At the ωB97X-D3(BJ) level, gaseous HfPhCl3⁻ (doublet, anion of: trichloro(phenyl)hafnium) shows a Hf–C interatomic distance (central atom to ligand) of 2.269 Å, a Hf–Cl interatomic distance (central atom to ligand) of 2.423 Å, a smallest angle between Hf–C and Hf–Cl bonds at the same Hf atom of 96 °, a maximum C–Hf–Cl valence angle of 129 °, a minimum bond angle θ(Cl–Hf–Cl) of 101 ° and a θ$_{max}$(Cl–Hf–Cl) of 141 °.
According to ωB97X-D3(BJ), the gas-phase reaction Hf(CH3O)3Cp + SiF(OH)(OSiH3)2 → Hf(OSiF(OSiH3)2)(CH3O)3 + CpH (second reactant: a molecular model of a silanol beside a fluoride; surface modeled: silica) has a distance between the Hf and C atoms of the reacting bond in the first reactant of 2.51 Å, a Mayer bond index for the Hf-C bond that reacts in the first reactant of 1.56, a q(Hf) (Hirshfeld, reactant 1) of 0.73 e, a separation between the H and O atoms of the second reactant's reacting bond of 0.96 Å and a Mayer bond order (MBO) of the reactive H–O bond in the second reactant of 0.93.
According to ωB97X-D3(BJ), the transition state of the gas-phase reaction Hf(CH3)2Cp2 + Si(OH)(NH2)3 → Hf(OSi(NH2)3)(CH3)Cp2 + CH4 (singlet path; second reactant: a molecular model of a silanol on nitride; surface modeled: silicon nitride) has a Hf···C separation in the bond undergoing cleavage of 2.55 Å, a MBO(Hf–C) for the breaking bond of 0.68, a H···O separation in the bond undergoing cleavage of 1.10 Å, a MBO(H–O) for the breaking bond of 0.52, a r(Hf–O) for the bond being formed of 2.25 Å and a BO_Mayer(Hf–O) of the forming bond of 0.43.
At the PBE0-D3(BJ) level, gaseous HfMe (remark: spin-orbit coupling is treated only roughly) shows a coordination bond length Hf-C, central atom to ligand of 2.134 Å, a q(Hf) of the central atom, IAO of 0.34 e and a net Bader charge on the Hf center of 0.55 e.
According to ωB97X-D3(BJ), the reactant complex of the gas-phase reaction HfCpCl3 + SiH(NH2)3 → HfHCl3 + Si(NH2)3(cyclo[CHCHCHCHCH]) (singlet; second reactant: a molecular model of a hydride on nitride; surface modeled: silicon nitride) has an interatomic distance R(Hf-C) for the bond cleaved during the reaction of 2.48 Å, a Hf-C Mayer bond order (bond broken by the reaction) of 1.88, an interatomic distance R(Si-H) for the bond cleaved during the reaction of 1.52 Å, a Si-H Mayer bond order (bond broken by the reaction) of 0.73, a r(Hf–H) for the bond made in the reaction of 2.23 Å and a Mayer bond order for the hafnium–hydrogen bond established in the course of the reaction of 0.23.
At the ωB97X-D3(BJ) level, the gas-phase reaction Hf(CH3O)3Cp + SiH(NH2)3 → HfH(CH3O)3 + Si(NH2)3(cyclo[CHCHCHCHCH]) (second reactant: a molecular model of a hydride on nitride; surface modeled: silicon nitride) shows a distance between the Hf and C atoms of the reacting bond in the first reactant of 2.51 Å, a Mayer bond index for the Hf-C bond that reacts in the first reactant of 1.56, a q(Hf) (Hirshfeld, reactant 1) of 0.73 e, a separation between the Si and H atoms of the second reactant's reacting bond of 1.49 Å, a Mayer bond order (MBO) of the reactive Si–H bond in the second reactant of 0.95 and a Hirshfeld charge at the Si center of the second reactant of 0.42 e.
At the ωB97X-D3(BJ) level, the gas-phase reaction Hf(N(CH3)2)3Cp + SiH3NHSiH3 → Hf(N(SiH3)2)(N(CH3)2)3 + CpH (second reactant: a molecular model of an imide bridge; surface modeled: silicon nitride) shows a distance between the Hf and C atoms of the reacting bond in the first reactant of 2.51 Å, a Mayer bond index for the Hf-C bond that reacts in the first reactant of 1.60, a q(Hf) (Hirshfeld, reactant 1) of 0.63 e, a separation between the H and N atoms of the second reactant's reacting bond of 1.01 Å and a Mayer bond order (MBO) of the reactive H–N bond in the second reactant of 0.91.
According to ωB97X-D3(BJ), the product complex of the gas-phase reaction Hf(CH3)2Cp2 + Si(OH)(OSiH3)3 → Hf(CH3)Cp2(OH) + Si(CH3)(OSiH3)3 (singlet; second reactant: a molecular model of a lone silanol; surface modeled: silica) has an interatomic distance R(Hf-C) for the bond cleaved during the reaction of 4.29 Å, a Hf-C Mayer bond order (bond broken by the reaction) of 0.00, an interatomic distance R(Si-O) for the bond cleaved during the reaction of 3.21 Å, a Si-O Mayer bond order (bond broken by the reaction) of 0.05, a r(Hf–O) for the bond made in the reaction of 1.99 Å and a Mayer bond order for the hafnium–oxygen bond established in the course of the reaction of 1.03.
At the ωB97X-D3(BJ) level, the gas-phase reaction HfCp2Cl2 + SiH3OH → Hf(OSiH3)CpCl2 + CpH (second reactant: a molecular model of a lone silanol, in its smallest model; surface modeled: silica) shows a distance between the Hf and C atoms of the reacting bond in the first reactant of 2.48 Å, a Mayer bond index for the Hf-C bond that reacts in the first reactant of 1.80, a q(Hf) (Hirshfeld, reactant 1) of 0.51 e, a separation between the H and O atoms of the second reactant's reacting bond of 0.96 Å and a Mayer bond order (MBO) of the reactive H–O bond in the second reactant of 0.94.
At the PBE0-D3(BJ) level, gaseous HfPh(NMe2)3 shows a coordination bond length Hf-C, central atom to ligand of 2.244 Å, a coordination bond length Hf-N, central atom to ligand of 2.018 Å, a q(Hf) of the central atom, IAO of 1.34 e and a net Bader charge on the Hf center of 2.39 e.
According to ωB97X-D3(BJ), the gas-phase reaction HfCp2Cl2 + HOSiH2OSiH2OH → Hf(OSiH2OSiH2OH)CpCl2 + CpH (second reactant: a molecular model of a pair of neighbouring silanols; surface modeled: silica) has a distance between the Hf and C atoms of the reacting bond in the first reactant of 2.48 Å, a Mayer bond index for the Hf-C bond that reacts in the first reactant of 1.80, a q(Hf) (Hirshfeld, reactant 1) of 0.51 e, a H-O distance (shorter reacting bond in the second reactant) of 0.96 Å, a H-O Mayer bond order (shorter reacting bond in the second reactant) of 0.94 and a H-O distance (longer reacting bond in the second reactant) of 0.97 Å.
According to ωB97X-D3(BJ), the product complex of the gas-phase reaction HfCpCl3 + Si(CH3)(OSiH3)3 → Hf(CH3)Cl3 + Si(OSiH3)3(cyclo[CHCHCHCHCH]) (singlet; second reactant: a molecular model of a methyl; surface modeled: a low-k organosilicate) has an interatomic distance R(Hf-C) for the bond cleaved during the reaction of 4.44 Å, a Hf-C Mayer bond order (bond broken by the reaction) of 0.00, an interatomic distance R(Si-C) for the bond cleaved during the reaction of 3.40 Å, a Si-C Mayer bond order (bond broken by the reaction) of 0.03, a r(Hf–C) for the bond made in the reaction of 2.24 Å and a Mayer bond order for the hafnium–carbon bond established in the course of the reaction of 1.07.
According to ωB97X-D3(BJ), the gas-phase reaction Hf(CH3)2Cp2 + cyclo[CH2SiH2CH2SiH2] → Hf(CH2SiH2CH2SiH2(cyclo[CHCHCHCHCH]))(CH3)2Cp (second reactant: a molecular model of a carbosilane ring of two Si; surface modeled: a low-k organosilicate) has a distance between the Hf and C atoms of the reacting bond in the first reactant of 2.50 Å, a Mayer bond index for the Hf-C bond that reacts in the first reactant of 1.67, a q(Hf) (Hirshfeld, reactant 1) of 0.53 e, a separation between the Si and C atoms of the second reactant's reacting bond of 1.89 Å, a Mayer bond order (MBO) of the reactive Si–C bond in the second reactant of 1.03 and a q(Si) (Hirshfeld, reacting atom of reactant 2) of 0.34 e.
At the ωB97X-D3(BJ) level, the gas-phase reaction Hf(CH3O)3Cp + cyclo[CH2SiH2CH2SiH2] → Hf(CH2SiH2CH2SiH2(cyclo[CHCHCHCHCH]))(CH3O)3 (second reactant: a molecular model of a carbosilane ring of two Si; surface modeled: a low-k organosilicate) shows a Hf–C distance in the product (broken bond) of 3.68 Å, a MBO of the broken Hf–C bond in the product of 0.08, a length of the new hafnium–carbon bond in the reaction product of 2.24 Å, a Mayer bond index for the Hf-C bond formed in the product of 0.90, a length of the new silicon–carbon bond in the reaction product of 1.91 Å and a Mayer bond index for the Si-C bond formed in the product of 0.92.
According to ωB97X-D3(BJ), gaseous Hf(CF3)(OMe)3 (name: trimethoxo(trifluoromethyl)hafnium) has a Hf–C interatomic distance (central atom to ligand) of 2.321 Å, a Hf–O interatomic distance (central atom to ligand) of 1.913 Å, a smallest angle between Hf–C and Hf–O bonds at the same Hf atom of 104 °, a maximum C–Hf–O valence angle of 105 ° and a ∠O–Hf–O of 114 °.
According to ωB97X-D3(BJ), the reactant complex of the gas-phase reaction HfCp2Cl2 + SiH(OSiH3)3 → Hf(Si(OSiH3)3)CpCl2 + CpH (singlet; second reactant: a molecular model of a hydride; surface modeled: silica) has an interatomic distance R(Hf-C) for the bond cleaved during the reaction of 2.48 Å, a Hf-C Mayer bond order (bond broken by the reaction) of 1.86, an interatomic distance R(H-Si) for the bond cleaved during the reaction of 1.47 Å, a H-Si Mayer bond order (bond broken by the reaction) of 0.95, a r(Hf–Si) for the bond made in the reaction of 4.68 Å and a Mayer bond order for the hafnium–silicon bond established in the course of the reaction of 0.00.
According to ωB97X-D3(BJ), the transition state of the gas-phase reaction HfCpCl3 + SiH3NHSiH3 → Hf(N(SiH3)2)Cl3 + CpH (singlet path; second reactant: a molecular model of an imide bridge; surface modeled: silicon nitride) (remark: another of the model's groups binds in the highest saddle, which may lie too low) has a Hf···C separation in the bond undergoing cleavage of 2.55 Å, a MBO(Hf–C) for the breaking bond of 0.68, a H···N separation in the bond undergoing cleavage of 1.40 Å, a MBO(H–N) for the breaking bond of 0.28, a r(Hf–N) for the bond being formed of 2.15 Å and a BO_Mayer(Hf–N) of the forming bond of 0.70.
At the ωB97X-D3(BJ) level, the transition state of the gas-phase reaction Hf(CH3)2Cp2 + SiH(OSiH3)3 → HfH(CH3)2Cp + Si(OSiH3)3(cyclo[CHCHCHCHCH]) (singlet path; second reactant: a molecular model of a hydride; surface modeled: silica) (remark: another of the model's groups binds in the highest saddle, which may lie too low) shows a Hf···C separation in the bond undergoing cleavage of 2.51 Å, a MBO(Hf–C) for the breaking bond of 0.71, a Si···H separation in the bond undergoing cleavage of 1.50 Å, a MBO(Si–H) for the breaking bond of 0.74, a r(Hf–H) for the bond being formed of 2.26 Å and a BO_Mayer(Hf–H) of the forming bond of 0.21.
At the ωB97X-D3(BJ) level, the reactant complex of the gas-phase reaction Hf(CH3)2Cp2 + HOSiH2OSiH2OH → Hf(OSiH2OSiH2OH)(CH3)Cp2 + CH4 (singlet; path: proton relay through the neighboring OH; second reactant: a molecular model of a pair of neighbouring silanols; surface modeled: silica) shows an interatomic distance R(Hf-C) for the bond cleaved during the reaction of 2.28 Å, a Hf-C Mayer bond order (bond broken by the reaction) of 1.04, a H-O distance (shorter bond that the reaction breaks) of 0.96 Å, a H-O Mayer bond order (shorter bond that the reaction breaks) of 0.89, a H-O distance (longer bond that the reaction breaks) of 0.97 Å and a H-O Mayer bond order (longer bond that the reaction breaks) of 0.92.
At the ωB97X-D3(BJ) level, the transition state of the gas-phase reaction Hf(CH3O)3Cp + cyclo[NHSiH2NHSiH2] → Hf(cyclo[NSiH2NHSiH2])(CH3O)3 + CpH (singlet path; second reactant: a molecular model of a silazane ring of two Si; surface modeled: silicon nitride) shows a Hf···C separation in the bond undergoing cleavage of 2.74 Å, a MBO(Hf–C) for the breaking bond of 0.54, a H···N separation in the bond undergoing cleavage of 1.48 Å, a MBO(H–N) for the breaking bond of 0.22, a r(Hf–N) for the bond being formed of 2.18 Å and a BO_Mayer(Hf–N) of the forming bond of 0.63.
According to ωB97X-D3(BJ), the gas-phase reaction HfCpCl3 + Si(OH)2(OSiH3)2 → Hf(OSi(OH)(OSiH3)2)Cl3 + CpH (second reactant: a molecular model of a geminal silanol; surface modeled: silica) has a distance between the Hf and C atoms of the reacting bond in the first reactant of 2.47 Å, a Mayer bond index for the Hf-C bond that reacts in the first reactant of 1.82, a q(Hf) (Hirshfeld, reactant 1) of 0.56 e, a separation between the H and O atoms of the second reactant's reacting bond of 0.96 Å and a Mayer bond order (MBO) of the reactive H–O bond in the second reactant of 0.93.
According to ωB97X-D3(BJ), gaseous HfMeF3⁻ (doublet, anion of: trifluoro(methyl)hafnium) has a hafnium–carbon distance of 2.273 Å, a shortest Hf–F bond length (central atom to ligand) of 1.969 Å, a maximum Hf–F distance (central atom to ligand) of 1.985 Å, a smallest angle between Hf–C and Hf–F bonds at the same Hf atom of 91 °, a maximum C–Hf–F valence angle of 129 ° and a minimum bond angle θ(F–Hf–F) of 96 °.
According to ωB97X-D3(BJ), the transition state of the gas-phase reaction Hf(CH3)2Cp2 + SiH3NHSiH3 → Hf(N(SiH3)2)(CH3)2Cp + CpH (singlet path; second reactant: a molecular model of an imide bridge; surface modeled: silicon nitride) has a Hf···C separation in the bond undergoing cleavage of 2.70 Å, a MBO(Hf–C) for the breaking bond of 0.62, a H···N separation in the bond undergoing cleavage of 1.41 Å, a MBO(H–N) for the breaking bond of 0.26, a r(Hf–N) for the bond being formed of 2.21 Å and a BO_Mayer(Hf–N) of the forming bond of 0.59.
According to ωB97X-D3(BJ), the gas-phase reaction Hf(CH3O)3Cp + cyclo[OSiH2OSiH2OSiH2] → Hf(OSiH2OSiH2OSiH2(cyclo[CHCHCHCHCH]))(CH3O)3 (second reactant: a molecular model of a siloxane ring of three Si; surface modeled: silica) (remark: the new group bends back onto the metal, which a surface may not allow) has a Hf–C distance in the product (broken bond) of 4.40 Å, a MBO of the broken Hf–C bond in the product of 0.00, a length of the new hafnium–oxygen bond in the reaction product of 2.00 Å, a Mayer bond index for the Hf-O bond formed in the product of 0.84, a length of the new silicon–carbon bond in the reaction product of 1.89 Å and a Mayer bond index for the Si-C bond formed in the product of 0.94.
At the ωB97X-D3(BJ) level, the product complex of the gas-phase reaction Hf(CH3)2Cp2 + HOSiH2OSiH2OH → Hf(OSiH2OSiH2OH)(CH3)2Cp + CpH (singlet; second reactant: a molecular model of a pair of neighbouring silanols; surface modeled: silica) shows an interatomic distance R(Hf-C) for the bond cleaved during the reaction of 4.15 Å, a Hf-C Mayer bond order (bond broken by the reaction) of 0.03, an interatomic distance R(H-O) for the bond cleaved during the reaction of 2.72 Å, a H-O Mayer bond order (bond broken by the reaction) of 0.00, a r(Hf–O) for the bond made in the reaction of 2.00 Å and a Mayer bond order for the hafnium–oxygen bond established in the course of the reaction of 0.86.
At the ωB97X-D3(BJ) level, an intermediate of the gas-phase reaction HfCpCl3 + Si(NH2)4 → Hf(NH2)Cl3 + Si(NH2)3(cyclo[CHCHCHCHCH]) (singlet, with both the old and the new bonds; second reactant: a molecular model of an amino group; surface modeled: silicon nitride) shows an interatomic distance R(Hf-C) for the bond cleaved during the reaction of 2.90 Å, a Hf-C Mayer bond order (bond broken by the reaction) of 0.41, an interatomic distance R(Si-N) for the bond cleaved during the reaction of 2.00 Å, a Si-N Mayer bond order (bond broken by the reaction) of 0.69, a r(Hf–N) for the bond made in the reaction of 2.20 Å and a Mayer bond order for the hafnium–nitrogen bond established in the course of the reaction of 0.71.
According to ωB97X-D3(BJ), gaseous Hf(vinyl)4⁻ (doublet, anion of: tetravinylhafnium) has a Hf–C interatomic distance (central atom to ligand) of 2.239 Å, a minimum bond angle θ(C–Hf–C) of 108 ° and a θ$_{max}$(C–Hf–C) of 110 °.
At the ωB97X-D3(BJ) level, the transition state of the gas-phase reaction Hf(CH3)2Cp2 + SiH(OSiH3)3 → Hf(Si(OSiH3)3)(CH3)Cp2 + CH4 (singlet path; second reactant: a molecular model of a hydride; surface modeled: silica) shows a Hf···C separation in the bond undergoing cleavage of 2.48 Å, a MBO(Hf–C) for the breaking bond of 0.69, a H···Si separation in the bond undergoing cleavage of 1.73 Å, a MBO(H–Si) for the breaking bond of 0.38, a r(Hf–Si) for the bond being formed of 2.84 Å and a BO_Mayer(Hf–Si) of the forming bond of 0.51.
At the ωB97X-D3(BJ) level, the transition state of the gas-phase reaction HfCpCl3 + cyclo[CH2SiH2CH2SiH2] → Hf(CH2SiH2CH2SiH2(cyclo[CHCHCHCHCH]))Cl3 (singlet path; second reactant: a molecular model of a carbosilane ring of two Si; surface modeled: a low-k organosilicate) (remark: another of the model's groups binds in the highest saddle, which may lie too low) shows a Hf···C separation in the bond undergoing cleavage of 2.44 Å, a MBO(Hf–C) for the breaking bond of 0.80, a Si···C separation in the bond undergoing cleavage of 2.08 Å, a MBO(Si–C) for the breaking bond of 0.67, a r(Hf–C) for the bond being formed of 2.44 Å and a BO_Mayer(Hf–C) of the forming bond of 0.46.
At the PBE0-D3(BJ) level, gaseous Hf(iBu)(NMe2)3 shows a coordination bond length Hf-C, central atom to ligand of 2.247 Å, a coordination bond length Hf-N, central atom to ligand of 2.024 Å, a q(Hf) of the central atom, IAO of 1.35 e and a net Bader charge on the Hf center of 2.38 e.
According to ωB97X-D3(BJ), the transition state of the gas-phase reaction Hf(CH3)2Cp2 + Si(NH2)4 → Hf(NHSi(NH2)3)(CH3)Cp2 + CH4 (singlet path; second reactant: a molecular model of an amino group; surface modeled: silicon nitride) has a Hf···C separation in the bond undergoing cleavage of 2.64 Å, a MBO(Hf–C) for the breaking bond of 0.59, a H···N separation in the bond undergoing cleavage of 1.27 Å, a MBO(H–N) for the breaking bond of 0.31, a r(Hf–N) for the bond being formed of 2.30 Å and a BO_Mayer(Hf–N) of the forming bond of 0.60.
According to ωB97X-D3(BJ), the transition state of the gas-phase reaction HfCpCl3 + SiH(OSiH3)3 → Hf(Si(OSiH3)3)Cl3 + CpH (singlet path; second reactant: a molecular model of a hydride; surface modeled: silica) (remark: another of the model's groups binds in the highest saddle, which may lie too low) has a Hf···C separation in the bond undergoing cleavage of 2.63 Å, a MBO(Hf–C) for the breaking bond of 0.95, a H···Si separation in the bond undergoing cleavage of 2.61 Å, a MBO(H–Si) for the breaking bond of 0.00, a r(Hf–Si) for the bond being formed of 2.71 Å and a BO_Mayer(Hf–Si) of the forming bond of 0.96.